A Zn atom (bonded to 4 O; to 5 O without the defect; 3.34 Å from the defect) at interstitial H (charge +1; as a hydroxyl; nearest metals In at 2.6 Å, In at 2.6 Å, In at 3.0 Å, Ga at 3.0 Å and Zn at 3.3 Å) in a-InGaZnO4 at a low density of 4.75 g/cm³ was studied in HSE06 on r2SCAN geometries (remark: such values missed their lab check; a learned potential made the glass), where its nuclear quadrupole coupling constant C_Q of ⁶⁷Zn equals -15.0 MHz.